Calculated properties

Task: estimate the DFT (PBEsol) result for a neutral B-site vacancy in hexagonal LaIr3B2 [P6/mmm] (supercell of 36 atoms).
Answer: density of states within about 0.4 eV of the Fermi level 0.408 states/eV per atom